DFT results

Calculations on Nb2CoRh5 in Amm2, no. 38 with r²SCAN + spin-orbit coupling yield a magnetic anisotropy constant of 0.019 MJ/m³ and a magnetic anisotropy energy of 0.014 meV per magnetic atom.
With DFT (r2SCAN), we obtain for Sr6AlIr2O12 in C2/m, no. 12 a quadrupole coupling size (Ir) of 31.4 MHz and a highest NQR line (Ir) of 17.6 MHz.
With DFT (r2SCAN), we obtain for LiMnIrH6 in F-43m a Curie Weiss temperature of -186 K.
With r²SCAN+rVV10 with HSE06 band edges, we obtain for I-4 Ni3P(110) on R3m GeTe(11-20) (remark: this method failed a lab check: a barrier's change between two metals on one substrate) a hole barrier of -0.17 eV.
With DD-RSH-CAM, we obtain for Ti_Zr in Ba2ZrTiO6 in Fm-3m, no. 225 a transition level below conduction band (0/-1) of 0.59 eV and a transition level below conduction band (-1/-2) of 0.41 eV.
Calculations on Al on Zn's site in ZnSeO3 in Pnma (in the growth that favours it most) with r²SCAN with HSE06 band edges (remark: further charges may be stable) yield a formation energy with Fermi level at valence band top (charge +1) of -0.84 eV.
Calculations on BaTaNbS6 in P3, no. 143 with r²SCAN+rVV10 yield a rms displacement along one axis at 0 K (Ba) of 0.047 Å, a rms displacement along one axis at 0 K (Ta) of 0.038 Å, a rms displacement along one axis at 0 K (Nb) of 0.042 Å and a rms displacement along one axis at 0 K (S) of 0.057 Å.
With hybrid DFT (HSE06), we obtain for Mg_Al in Al2CS in P-4m2, no. 115 a transition level above valence band (+1/0) of 0.30 eV and a transition level below conduction band (+1/0) of 0.88 eV.